Simulation summary

At the PBEsol ΔSCF on r2SCAN+rVV10 geometries level, a Ga atom (in C2H6Ga; bonded to H and C, and to 2 O of the surface) of the adsorbed product of the step O-GaEt2* → O-GaHEt* + CH2=CH2 (earlier: GaEt3 binds at O-H and loses Et as C2H6) on SiO$_{2}$(101) (α-cristobalite, single SiOH: 4.9 nm⁻²) (θ = 0.61 nm⁻²) (remark: not checked against measurements; the product may have lower forms) shows a gallium 2p3/2 core-level binding-energy shift relative to gas-phase TEG Ga bonded to 3 C of 0.41 eV.
At the r2SCAN level, H interstitial at the Ga core of the vacancy-type Frank partial in GaAs (gallium monoarsenide) (F-43m) (b = 1/3⟨111⟩, ξ = ⟨110⟩, SF plane (111), best core geometry from the search, supercell length 16.0 Å per defect along the line) (remark: this method missed its lab check in Si; includes the potential of a charged line, which depends on the cell) shows a defect–dislocation interaction energy at defect charge q = +1, with attraction counted as positive of 1.33 eV and a defect–dislocation interaction energy at defect charge q = -1, with attraction counted as positive of 1.61 eV.